Simulation summary

H at the (10-13)[1-210] symmetric tilt boundary in hexagonal close-packed Ru (interstitial segregant, 2.25 atoms/nm² of boundary) was studied in r²SCAN, where its shortest H–Ru interatomic distance equals 1.92 Å, its Bader charge on the hydrogen solute equals -0.20 e and its expansion normal to the boundary relative to the clean boundary equals 0.02 Å.